At the r2SCAN+SOC level, the (11-20) surface plane of Sc₄C₂SSe in #187 (5.2 Å thick film) shows an IP of 4.2 eV.

At the mBEEF level, neutral Ti(Mn) in TiMo₂Mn in #216 (periodic cell with 32 atoms) shows a DOS near E_F (about ±0.4 eV) of 0.732 states/eV per atom.

At the PET-MAD-S 1.6 (machine-learned potential) level, Pd₂PtGe₂ in #36 shows a bulk modulus K of 140 GPa.

According to LDA, neutral In(Ga) (site 1 of 4) in InGa₄NAs₄ in #8 (30-atom cell, chemical potentials of the pure elements) (remark: doubtful: it includes the strain energy of another functional's geometry) has a ΔE_f of 0.5 eV.